| crystal | symmetry | method | result |
|---|---|---|---|
| Pd3AuSb | C2/c | r²SCAN | nearest-neighbour Pd–Sb distance 2.70 angstrom; nearest-neighbour Pd–Au distance 2.75 angstrom |
| Pu2Br3F | C2/m | r2SCAN+U | nearest-neighbour Pu–F distance 2.49 angstrom; nearest-neighbour Pu–Br distance 3.06 angstrom |
| Ta9O21(AsO4) | I-4 | r²SCAN | nearest-neighbour As–O distance 1.68 angstrom; nearest-neighbour Ta–O distance 1.82 angstrom |
| TiPt7Si2 | I4/mmm | r²SCAN | nearest-neighbour Pt–Si distance 2.45 angstrom; NN Pt–Pt separation 2.79 angstrom; nearest-neighbour Ti–Pt distance 2.79 angstrom |